First-principles data

monoclinic Ca2Mn2O5 [Cm, no. 8] / r²SCAN+U / mean Bader charge on calcium atoms: 1.59 e / mean Bader charge on manganese atoms: 1.73 e / mean Bader charge on oxygen atoms: -1.33 e
monoclinic Li2CuRhO4 [P2/m, no. 10] / r2SCAN meta-GGA / P(EF): 100 %
orthorhombic CaMnAl4 [Pmma, no. 51] / r2SCAN meta-GGA / mean Bader atomic volume of calcium: 14.1 Å³ / mean Bader atomic volume of manganese: 28.4 Å³ / mean Bader atomic volume of aluminum: 16.8 Å³
cubic TiCoNiGe [F-43m, no. 216] / r²SCAN+SOC / orbital magnetic moment of cobalt with spins along [1 −1 1]: 0.038 μB / orbital magnetic moment of nickel with spins along [1 −1 1]: 0.010 μB / orbital magnetic moment of cobalt with spins along [110]: 0.042 μB / orbital magnetic moment of nickel with spins along [110]: 0.009 μB
orthorhombic Zn6InGa6 [Immm, no. 71] / r2SCAN meta-GGA / ε2^inter(3 eV): 7.0 / ε2^inter(5 eV): 1.3
orthorhombic CaYGa [Pnma, no. 62] / r2SCAN meta-GGA / Ca-site Vzz: -0.57 ×10²¹ V/m² / electric field gradient asymmetry η at the calcium nucleus: 0.13 / size of the Ca NMR quadrupolar coupling CQ: 0.566 MHz / highest NQR transition frequency for Ca: 0.121 MHz / Y-site Vzz: 3.56 ×10²¹ V/m² / electric field gradient asymmetry η at the yttrium nucleus: 0.19
tetragonal niobium diboride (NbB2) [I41/amd, no. 141] / r2SCAN meta-GGA / mean Bader charge on niobium atoms: 1.44 e / mean Bader charge on boron atoms: -0.72 e
orthorhombic lead aluminate (PbAl2O4) [Ama2, no. 40] / r2SCAN meta-GGA / modulus of rigidity: 41.3 GPa / modulus of elasticity in tension: 105 GPa / Poisson's ratio: 0.27 / volumetric mass density: 5.42 g cm⁻³ / incompressibility K: 74.3 GPa / universal elastic anisotropy index: 0.30; vs experiment: PbAl2O4 (P21): density = 5640 kg/m³
orthorhombic Li2InAsS4 [Imma, no. 74] / r²SCAN+SOC / r2SCAN+SOC band gap: 1.46 eV
Pt3Sb2S2 [I213] / r2SCAN meta-GGA / volume-normalized absorption cross section of a small nanosphere in water (400–700 nm): 19 μm²/μm³ / volume-normalized absorption cross section of a small nanosphere in water (700–1350 nm): 5.2 μm²/μm³
triclinic C38H30S2 [P-1, no. 2] / r²SCAN+rVV10 / elastic stiffness C24: -0.1 GPa / elastic stiffness C25: -0.3 GPa / elastic stiffness C26: 0.5 GPa / elastic stiffness C34: -4.8 GPa / elastic stiffness C35: -4.6 GPa / elastic stiffness C36: 2.0 GPa
orthorhombic C4H5NO2S2 [P212121, no. 19] / r²SCAN+rVV10 shifted to the HSE06 gap / n(0): 1.87 / optical dielectric constant: 3.49 / n(589 nm): 1.92 / static electronic birefringence: 0.070 / birefringence at 589 nm: 0.080 / Abbe number Vd: 22